First-principles data

TiNbN2 (P4/mmm) by LDA → electronic density of states near the Fermi level (within about 0.2 eV) 0.452 states/eV per atom, ΔE (vs. C2/m phase) 9.85 meV atom⁻¹
cubic MnRhNiGe (#216) by revPBE → electronic density of states near the Fermi level (within about 0.2 eV) 0.780 states/eV per atom, average electron speed at the Fermi level 3.619 10⁵ m/s, near-E_F spin polarization -34.66 %, largest on-site spin moment 3.640 Bohr magnetons